At the PBEsol level, amorphous Ni48Al12O40 (melt-quenched, begun with parallel moments) (remark: its elements have begun to separate, so it may depend on the cell's size; a learned potential made the glass) shows a mean absolute magnetic moment per atom of 0.26 Bohr magnetons and a maximum local moment size of 1.06 Bohr magnetons.
According to PBEsol, titanium atoms randomly occupying aluminum lattice sites in Al₂Ti (Cmmm, #65) (6.2 per 100 lattice sites, or 9% of the Al sites, begun with parallel moments) (remark: relaxed without spin) has a magnetic moment magnitude averaged over atoms of 0.00 Bohr magnetons and a maximum magnitude of the on-site magnetic moment of 0.30 Bohr magnetons.
At the LDA on PBEsol geometries level, molybdenum atoms randomly occupying silicon lattice sites in MoSi₂ (I4/mmm, #139) (12.2 per 100 lattice sites, or 18% of the Si sites, begun with parallel moments) (remark: a cell changed shape, which a film might not allow; relaxed without spin) shows a magnetic moment magnitude averaged over atoms of 0.00 Bohr magnetons and a maximum magnitude of the on-site magnetic moment of 0.00 Bohr magnetons.